WV2IrO8 (space group Imm2), neutral V vacancy (site 1 of 2), 36-atom cell by PBEsol → D(E) averaged from about 0.4 eV below to about 0.4 eV above EF 0.395 states/eV per atom, spin polarization ratio near the Fermi energy 14.98 %, total magnetic moment per cell 0.773 Bohr magnetons, highest spin moment of any atom 0.406 Bohr magnetons
NPtSbSr2 (space group P4/mmm), neutral nitrogen monovacancy, 30-atom cell by LDA → D(E) averaged from about 0.4 eV below to about 0.4 eV above EF 0.393 states/eV per atom
Cr-Rh compound CrRh3 (space group Pm-3m), cadmium-on-rhodium substitution, 1 in 24 by r2SCAN (remark: doubtful) → D(E) averaged from about 0.4 eV below to about 0.4 eV above EF 1.003 states/eV per atom, spin polarization ratio near the Fermi energy 22.73 %, total magnetic moment per cell 14.33 Bohr magnetons, highest spin moment of any atom 2.912 Bohr magnetons
HfRh3Ge2 (space group P63/mmc) by HSE06 → D(E) averaged from about 0.4 eV below to about 0.4 eV above EF 0.216 states/eV per atom
iron zinc oxide (FeZnO3) (space group R-3), gallium-on-zinc substitution, 1 in 8 by HSE06 → D(E) averaged from about 0.4 eV below to about 0.4 eV above EF 0.097 states/eV per atom, spin polarization ratio near the Fermi energy 100 %, total magnetic moment per cell 33 Bohr magnetons, highest spin moment of any atom 4.121 Bohr magnetons
TaNbMoMn (space group P4mm), Cr substituting for Mn, 1 in 8 by r2SCAN+rVV10 → D(E) averaged from about 0.4 eV below to about 0.4 eV above EF 0.637 states/eV per atom
Sn4Ge5Si7 (space group Cm), neutral Ge interstitial, 32-atom cell by HSE06 → D(E) averaged from about 0.4 eV below to about 0.4 eV above EF 0.195 states/eV per atom
Mg3Zr4 (space group P63/m), Sn substituting for Mg, 1 in 12 by HSE06 → D(E) averaged from about 0.4 eV below to about 0.4 eV above EF 0.571 states/eV per atom
Au-In-Sn-Bi compound Au5In5Sn2Bi3 (space group R3m), platinum-on-gold substitution (next to 3 Bi, 2 In and 3 Sn), 6.67% Pt by r2SCAN → D(E) averaged from about 0.4 eV below to about 0.4 eV above EF 0.391 states/eV per atom
Sc-Nb-Pt compound Sc2NbPt9 (space group P4/mmm), hafnium-on-scandium substitution, 1 in 4 by PBEsol+SOC → D(E) averaged from about 0.4 eV below to about 0.4 eV above EF 0.327 states/eV per atom
Ti-Cr-Pt compound Ti3CrPt12 (space group P4/mmm) by r2SCAN+rVV10 → D(E) averaged from about 0.4 eV below to about 0.4 eV above EF 0.555 states/eV per atom, spin polarization ratio near the Fermi energy 29.87 %, highest spin moment of any atom 3.490 Bohr magnetons
V-Co compound V3Co7 (space group C2/m) by optPBE-vdW → D(E) averaged from about 0.4 eV below to about 0.4 eV above EF 1.024 states/eV per atom
Y-Pd-In compound Y3PdIn5 (space group P31m) by PBEsol → D(E) averaged from about 0.4 eV below to about 0.4 eV above EF 0.348 states/eV per atom
Mg-Au-Ga compound Mg2AuGa2 (space group C2/m) by rev-vdW-DF2 → D(E) averaged from about 0.4 eV below to about 0.4 eV above EF 0.300 states/eV per atom
zirconium ruthenium antimonide (Zr5RuSb3) (space group P6_3/mcm), germanium-on-antimony substitution, 1 in 12 by HSE06 → D(E) averaged from about 0.4 eV below to about 0.4 eV above EF 0.517 states/eV per atom
Zr-Cu-Al compound ZrCu5Al7 (space group C2), neutral antisite aluminum on the copper sublattice (next to 6 Al and 4 Cu), 26-atom cell by rMS-RPBEl → D(E) averaged from about 0.4 eV below to about 0.4 eV above EF 0.274 states/eV per atom